We ran r²SCAN on O diffusion along the coincidence interface of Ru(0001) with Ta-terminated WC-type TaN(0001) (matched at 16:13 surface cells, rotated by 13.9°, TaN strained by 2.2% and 2.2%) (remark: this method missed its lab check; an idealized interface) and found that its interstitial O E_m ∥ [2-1-10] is 2.16 eV and its interstitial O E_m ∥ [01-10] is 2.16 eV.

We ran GGA-PBEsol on oxygen diffusion along the (20-21)[1-210] symmetric tilt grain boundary in hexagonal close-packed ruthenium (remark: the same calculation in r2SCAN missed its lab check) and found that its interstitial O E_m ∥ [1-210] is 1.00 eV and its interstitial O E_m ∥ [10-1-4] is 2.27 eV.

We ran GGA-PBEsol on O diffusion along the Σ17 (530)[001] symmetric tilt grain boundary in bcc Mo (remark: the same calculation in r2SCAN missed its lab check) and found that its interstitial O E_m ∥ [001] is 1.13 eV and its interstitial O E_m ∥ [3-50] is 1.31 eV.

When O diffusion in fcc Au (bulk) is calculated with r²SCAN (remark: this method missed its lab check), the migration energy of the O interstitial is 0.57 eV.

When interfacial diffusion of O at the Cu(111)/β-Si3N4(0001) coincidence interface (matched at 9:1 surface cells, rotated by 0°, Si3N4 strained by -0.3% and -0.3%) is calculated with GGA-PBEsol (remark: the same calculation in r2SCAN missed its lab check; an idealized interface), the interstitial O E_m ∥ [-101] is 2.78 eV and the interstitial O E_m ∥ [1-21] is 2.78 eV.

When O diffusion along the coincidence interface of Cu(001) with TiN(001) (matched at 13:9 surface cells, rotated by 33.7°, TiN strained by 1.5% and 1.5%) is calculated with GGA-PBEsol (remark: the same calculation in r2SCAN missed its lab check; an idealized interface), the interstitial O E_m ∥ [110] is 1.06 eV and the interstitial O E_m ∥ [-110] is 1.06 eV.